1. AgIn2Bi in R3m: r2SCAN+rVV10 (remark: metallic, and in good metals electrons carry most of the heat) ratio of bulk to shear moduli (K/G) 4.22, compressional wave velocity 2.87 km s⁻¹, transverse sound velocity 1.22 km s⁻¹, average acoustic velocity 1.38 km s⁻¹, Debye temp. 137 K, κL,min 0.33 W m⁻¹ K⁻¹
2. Sn₂SrRb₂S₄ in C2/m, #12: r2SCAN+rVV10 calculated energy band gap 1.1 eV